DFT results

At the r2SCAN+rVV10 level, the band of the antisymmetric deformation of CH3 bonded to C (mixed with the scissor of CH2 bonded to two C; 2 modes per cell) at the reacting site after the step O-H* + Si(nPr)Cl3 → O-Si(nPr)Cl2* + HCl on hydroxylated (0001) surface of α-Al₂O₃ at a bridging OH coverage of 15.3 nm⁻² (1.4 nm² cell) (remark: not checked against measurements; the product may have lower forms) shows a surface-normal component of the infrared intensity per cell of 8.3 km/mol.
According to r2SCAN+rVV10//rev-vdW-DF2, the reaction Co(iPr-amd)2* → Co(iPr-amd)* + iPr-amd* on Si-terminated CoSi2(111) precovered with 5.4 Cl per nm² (1.49 nm² cell, iPr-amd: N,N'-diisopropylacetamidinate) (remark: the same calculation in rev-vdW-DF2 missed its lab check on clean surfaces' barriers; a lower path may have been missed; may be bound too weakly, as this method favours another spin) has a transition-state level on the energy profile, with the gas-phase reactant as zero of 0.99 eV.
At the r2SCAN+rVV10 level, a free-standing Hf₀.₅Zr₀.₅O₂ slab (parent phase: polar orthorhombic Pca21, orientation: (011), cation layers: 8) (polar axis c, Hf and Zr in alternate planes, 1×2 cell, with 3 × (F⁻ added on the positive face and O replaced by F on the negative face) per 75 Å² cell) (remark: not checked against measurements; includes the effect of the field from its faces' net charge; the bare film is only metastable; it may have no barrier to the lower form; only metastable) shows an energy change ΔE on adding charges to the faces of the bare film by uptake of HF and loss of H₂O (per pair, negative when favoured) of -3.457 eV.
At the RPBE//rev-vdW-DF2 level, SiH₂I(ads) on TaSi₂(101̄2) (Si-term., 7.9 CH₃/nm² preadsorbed) (1.53 nm² cell) (remark: the same calculation in rev-vdW-DF2 missed its lab check on clean surfaces; the surface itself rearranges; the layer rearranges into a higher form than its reference, and a lower one may exist; an adsorbed state may be short-lived; the layer has a lower arrangement that the search missed) shows an energy of formation from SiH₄(g), HI(g) and H₂(g) of 0.17 eV and an adsorption energy penalty vs. the clean surface (positive = weaker binding) of 1.15 eV.
According to r2SCAN+rVV10 on rescaled r2SCAN geometries, P trapped at a vacancy of Mo in trimolybdenum silicide (Pm3̄n) (P next to 6 Mo and 3 Si, including the vacancy's formation, P taken from PH3 with release of H2, removed Mo referred to the pure element) (remark: not checked against measurements) has an E_sol (no ZPE) of 1.22 eV and a ΔE_sol (with r2SCAN ZPE correction) of 1.03 eV.
At the ωB97X-D3(BJ) level, the TS of the protolysis MoBr₄(g) + HCl(g) → MoBr₃Cl(g) + HBr(g) (triplet path) shows an interatomic distance R(H-Br) of the incipient bond of 2.30 angstrom and a BO_Mayer(H–Br) of the forming bond of 0.10.
At the r²SCAN level, an extra Ar atom in amorphous TiSi (in one cell, at the highest saddle of the easiest endless path, with nearby atoms Ti 2.34, Ti 2.40, Ti 2.45, Si 2.68 Å away) (remark: a learned potential made the glass; no mode is imaginary here, as the unstable one also moves the host) shows an ω_min of the three Ar vibrational modes in the frozen-host approximation of 33 cm⁻¹, an Ar vibrational frequency (host atoms fixed, middle of three modes) of 234 cm⁻¹ and an argon vibrational wavenumber in the fixed host (highest of three modes) of 327 cm⁻¹.
At the HISS level, (V_O + N) near the interface of GaN(0001) with overlying HfO₂ (0.8 Å into the amorphous HfO2 from interface 1, the Ga face, (0001), of GaN against HfO2) (remark: one site in one model; shallow levels aren't counted; includes a wider rearrangement of the stack; a more oxidized form may be more stable) shows an energetically favoured charge state with E_F at the top of the GaN valence band of 3 e and a stable charge q at the GaN conduction-band edge Fermi level position of -1 e.
According to LAK on r2SCAN geometries, an O atom (bonded to 1 In and 3 Zn; 2.65 Å from the defect) at an O vacancy with one H 2.9 Å away (charge -1; as H on metal; the missing O was bonded to 4 Zn; the metals nearest to the vacant site are Zn at 1.5 Å, Zn at 1.6 Å, Zn at 1.8 Å, Zn at 2.3 Å and Zn at 3.2 Å) in indium zinc oxide (amorphous, 1 In per 2 Zn) (remark: such values missed their lab check; a learned potential made the glass; it may ionize in a larger cell; metals trap two of the electrons, and in HSE06 such forms are almost never as stable as charge +1) has a ¹⁷O NMR quadrupolar coupling parameter C_Q of -2.18 MHz.
According to optB88-vdW//rev-vdW-DF2, CCHCHC adspecies on the Al termination of Ni₂Al₃(101̄1) (remark: the same calculation in rev-vdW-DF2 missed its lab check) has an energy of formation from CH₄(g) and H₂(g) of 4.49 eV.
At the ωB97X-D3(BJ) level, gaseous MnCp(CO)(NCMe) (name: (acetonitrile)(carbonyl)(cyclopentadienyl)manganese) (remark: a ground state's spin is unsure) shows a zero-point energy correction of 3.826 eV.
At the r²SCAN level, a free-standing 0.39 nm thick (111) film of hafnium nitride (Fm3̄m) (3 atomic layers, both faces Hf-terminated, 300 K, current along [10-1]) (remark: not checked against measurements; magnetic here, unlike the bulk, perhaps spuriously) shows a G_ball/W (ΔE_F = -0.2 eV) of 4.88 G₀/nm, a G_ball/W (ΔE_F = -0.1 eV) of 4.86 G₀/nm, a G_ball/W (ΔE_F = +0.1 eV) of 5.21 G₀/nm and a G_ball/W (ΔE_F = +0.2 eV) of 5.37 G₀/nm.
At the r2SCAN+rVV10 level, a shorted capacitor of tetragonal (P4mm) BaTiO3 (001) between Pt(001) electrodes (17 cation planes thick, ending in BaO, fcc Pt strained to fit the film, abrupt single-domain model, with Ca in place of all the outermost cations at its top interface, polarized away from the top interface, reached by spontaneous reversal from the opposite polarity, at the interface that the polarization points toward) (remark: not checked against measurements) shows a 2D density of Ba(film)···Pt(electrode) close contacts of 31.8 per nm², a minimum distance between Ba in the film and Pt in the electrode of 3.15 angstrom and an average Ba(film)–Pt(electrode) bond length of 3.98 angstrom.
According to RPBE, Cu in place of Mo at the CSL interface of tetragonal MoSi₂(110) with body-centered cubic Ta(110) (one solute atom per 1.06 nm², matched at 3:7 surface cells, rotated by 24.7°, Ta strained by 1.4% and -3.1%) (remark: not checked against measurements; an idealized interface, with no sites tried inside the Ta) has a ΔE_seg for the lowest-energy segregation site, bulk MoSi₂ substitutional reference (negative = attractive) of -1.49 eV.
According to LDA on r2SCAN+rVV10 geometries, a free-standing Hf₀.₅Zr₀.₅O₂ slab (parent phase: polar orthorhombic Pca21, orientation: (010), cation layers: 6) (polar axis c, Hf and Zr in alternate planes, 2×1 cell, bare, doped with 2 Gd for Hf and 1 O vacancy per 53 Å² cell, dopants in the second cation layer) (remark: the same calculation in r2SCAN+rVV10 missed its lab check; includes a move of the O vacancy to the surface; the doped film is only metastable with the dopants in the middle; includes a rearrangement of a face with the dopants in the middle) has a ΔE_seg with respect to the film centre (negative favours segregation) of 0.027 eV per Gd.
At the optB88-vdW//rev-vdW-DF2 level, conversion of one Ni(CH₂CHCH₂)₂(g) with 12 H₂O₂(g) to Ni(s), releasing 6 CO₂(g), 5 H₂(g) and 12 H₂O(g) (remark: this method missed its lab check, putting depositions too far uphill) shows an electronic energy of reaction of -36.78 eV, a Δ_rG at 200 °C, p_i = 1 bar for every gas of -43.75 eV, a Δ_rG at 300 °C, p_i = 1 bar for every gas of -44.98 eV and a Δ_rG at 400 °C, p_i = 1 bar for every gas of -46.19 eV.
According to r2SCAN+rVV10//rev-vdW-DF2, Cu(hfac)(cod) adsorbed on Al/Cu-terminated θ-CuAl2(101) (cod: 1,5-cyclooctadiene, hfac: hexafluoroacetylacetonate) (remark: the same calculation in rev-vdW-DF2 missed its lab check on binding energies) has a harmonic ΔG_ads at 200 °C, 10 Pa of -1.36 eV, a harmonic ΔG_ads at 300 °C, 10 Pa of -1.05 eV and a harmonic ΔG_ads at 400 °C, 10 Pa of -0.74 eV.
According to BEEF-vdW on rev-vdW-DF2 geometries, an ordered monolayer of the thiol C18H38S (R-SH → RS* + ½ H2, R = octadecyl) on pristine (110) facet of W (4.04 molecules per nm², 2 per cell) (remark: not checked against measurements) has a reaction energy per molecule relative to the uncoated surface and gas-phase molecules (negative = favorable) of -3.25 eV and a work function of the surface without the monolayer of 5.07 eV.
According to DD-r2SCAN, Mn on Ga's site next to interstitial F in wurtzite GaN (P63mc) (in its lowest form at each charge) (remark: not checked against measurements) has a defect relaxation volume for q = 0 of 7.0 Å³, a strain derivative of the formation energy in charge state 0 under tensile biaxial strain in the (001) plane of -89 meV/%, a dE_f/dε for uniaxial stress ∥ [100] (ε > 0 in tension, q = 0, min. over orientations) of -40 meV/% and a highest slope of formation energy vs. tensile strain among defect orientations, uniaxial stress along [100], charge 0 of -11 meV/%.
According to DD-PBE0 on HSE06 geometries, N_O-Ti_Zr in m-zirconia (charge 0, spin 1/2, on the O site with 3 Zr at a mean 2.09 Å, about C1 symmetry, nucleus: Ti with 6 O at 1.86 to 2.35 Å and 1 N at 1.96 Å, part of the defect, 1.96 Å from the atom with the most spin) (remark: this charge is never the stable one) has a Voronoi atomic spin population ρ of -0.028 electrons.
According to DD-PBE0 on HSE06 geometries, S_O-Va_Zn in wurtzite zinc oxide (P6₃mc) (charge +1, spin 1/2, about C1 symmetry, nucleus: Zn with 3 O at 1.95 to 1.96 Å and 1 S at 2.42 Å, 2.42 Å from the atom with the most spin) (remark: the isotropic part lacks core polarization) has a ⁶⁷Zn Fermi contact parameter a of -8.40 MHz and a b(⁶⁷Zn) (hyperfine convention A∥ = a + 2b) of 0.86 MHz.
At the ωB97M-V//ωB97X-D3(BJ) level, the gas-phase abstraction Cu(P(CH3)3)Cp + OH → Cu(P(CH2)(CH3)2)Cp + H2O shows a κ_Eck at 100 °C for the highest-lying TS of 1, a κ_Eck at 200 °C for the highest-lying TS of 1, a κ_Eck at 300 °C for the highest-lying TS of 1 and a κ_Eck at 400 °C for the highest-lying TS of 1.
According to GGA-PBEsol, the band of the O-H stretch of OH bonded to two Hf (one mode per cell) at the reacting site before the step O-H* + O-MoO2Cl* → (O)2MoO2* + HCl (earlier: MoO2Cl2 binds at O-H and loses Cl as HCl) on hydroxylated m-HfO₂(001) (7.6 μ-OH per nm²) (1.1 nm² cell) (remark: not checked against measurements) has a surface-normal component of the infrared intensity per cell of 32 km/mol.
At the r2SCAN+rVV10 level, an individual Mo adatom on Ti(0001) at +3% (tensile) in-plane biaxial strain (remark: not checked against measurements; the search for paths was incomplete; functionals disagree on its spin) shows an activation energy for adatom hopping along the easiest direction of 0.102 eV and an adatom–surface atom exchange barrier, E_ex of 0.475 eV.